Simulation summary

| Formula | Space group | Theory | Formation enthalpy [eV per atom] |
|---|---|---|---|
| Fe<sub>3</sub>O<sub>5</sub> | C2/c | r2SCAN+U | -1.48 |